Computed values

Compound	Symmetry	System	Method	Remark	Result
isolated Ir adatom on Ir(111) with in-surface Ti at a concentration of 1/4 ML	-	-	DFT-PBEsol	the same calculation in r2SCAN+rVV10 missed its lab check on metal adatoms; the added element's arrangement is assumed	adatom adsorption energy E_ads (gas-phase atom as zero, negative if bound) -6.730 eV
B–Ir pair (neutral atoms, isolated)	-	pair potential normalized to the Coulomb repulsion of the bare nuclei, lowest electronic state obtained	scalar-relativistic r2SCAN	not checked against measurements; lacks spin-orbit coupling, which matters here	screening function χ at an internuclear separation of 0.7 Å 0.0243; screening function χ at an internuclear separation of 0.8 Å 0.0162; screening function χ at an internuclear separation of 0.9 Å 0.0105; screening function χ at an internuclear separation of 1 Å 0.00641; screening function χ at an internuclear separation of 1.1 Å 0.00364; screening function χ at an internuclear separation of 1.2 Å 0.00174
interstitial H near the interface of amorphous Al2O3 on amorphous In3GaZn2O8	-	0.2 Å into the amorphous Al2O3 from interface 2, bonded to 1 O at charge +1, bonded to 1 Ga at charge -1, Fermi level at the VBM of amorphous In3GaZn2O8, against H2 molecules	DFT-r2SCAN	one site in one model; not checked against measurements	E_f (q = +1) -2.42 eV; E_f (q = -1) 2.94 eV
C	Fd-3m, no. 227	periodically ordered alloy containing 1 Ga_C per 16 C lattice sites, neutral C15Ga supercell, space group F-43m, (111)[11-2] shear, all other stress components relaxed	DFT-r2SCAN	-	d(C–C) (most elongated C–C bond, shear strain γ = 0%) 1.632 Å; d(C–C) (most elongated C–C bond, shear strain γ = 1.4%) 1.642 Å; d(C–C) (most elongated C–C bond, shear strain γ = 3.5%) 1.657 Å; d(C–C) (most elongated C–C bond, shear strain γ = 7%) 1.683 Å; d(C–C) (most elongated C–C bond, shear strain γ = 10.5%) 1.711 Å; d(C–C) (most elongated C–C bond, shear strain γ = 14%) 1.739 Å
amorphous InGaZnO4	-	Zn atom (neighbours O at 1.95, 2.00, 2.00 and 2.08 Å; nearest metal In at 2.97 Å; 2.24 Å from the defect) at an O vacancy (charge +1; the missing O was bonded to 2 In, 1 Ga and 1 Zn; nearest metals Zn at 2.2 Å, In at 2.3 Å, In at 2.3 Å, Ga at 2.5 Å and Zn at 3.3 Å)	DFT-r2SCAN	a learned potential made the glass; the structure isn't a minimum in HSE06; it may ionize in a larger cell; this form is never the stable one in HSE06	atomic s spin population ρs in the PAW sphere 0.006 electrons; p component of the local spin magnetization in the PAW sphere 0.008 electrons; d-projected spin population within the atomic PAW sphere 0.012 electrons
Cl substituting for Al at the coincidence interface of Al-terminated θ-CuAl2(001) with O-terminated α-quartz SiO2(0001)	-	Γ = 1/1.08 atoms/nm², 3:5 interface supercell, twisted by 15°, SiO2 lattice strained 3.5% and -0.4%	DFT-r2SCAN	this method missed its lab check; an idealized interface, with no sites tried inside the SiO2; the partner has distorted; the fracture surfaces are metastable; the conductor would break within itself first; the bare oxygen-rich face may have a lower form	Rice-Wang change in cleavage work per impurity atom (negative when embrittling), impurity left on the CuAl2 side of the cleaved interface -0.29 eV; change in ideal work of separation per unit area on solute segregation, solute remaining on the CuAl2 surface -0.04 J m-2
LaAu	Cmcm	r2SCAN structure, axes a < c < b	LAK	-	vF (Fermi-surface average) 5.60 ×10⁵ m/s
N2H4 adsorbed on Si0.5Ge0.5(100), with OH on each dimer's Si and H on its Ge, on alternate sides of the row	-	coverage 0.82 per nm², intact	RPBE-D3//r2SCAN+rVV10	not checked against measurements; one random arrangement of the alloy	ΔE_ads (negative means binding) -0.75 eV
alpha-Al2O3	-	vacant O site adjacent to a H interstitial defect, charge state -3	DFT-r2SCAN	such values missed their lab check, which had only other elements	initial-state Al 2p core-level binding energy shift relative to the pristine crystal for an atom 3.1 Å from the defect center (higher value of 2 inequivalent site types at that distance) -0.99 eV
cubic Y2O3	Ia-3	interstitial H, charge +1, C1 symmetry, local vibrational mode: the highest of 3, mainly a stretch of O-H	RPBE at r2SCAN's lattice	rough, as the stretch pulls hard on its neighbours	mode frequency (harmonic) 3152 cm⁻¹
RuAl(110) (clean surface)	-	C atom (in C2H6Al; bonded to 3 H and Al) of reacted AlMe2Cl (split into C2H6Al (on Ru) and Cl (on Al and Ru)), adsorbate coverage of 1.00 per nm²	PBEsol ΔSCF on r2SCAN+rVV10 geometries	its lab check passed, but had no case like this; other products may be lower	BE(C 1s) relative to the Fermi edge with single-line experimental calibration 283.43 eV
Si dangling bond (backed by two Si and one O) with added F near the interface of HfO2/SiO2 on Si(001) (model 2)	-	bottom interface Si(001)/SiO2, no. 4, 0.6 Å on the Si side	HISS	one site in one model; shallow levels aren't counted; a lower structure may be missing	stable charge state throughout the Si band gap 0.00 e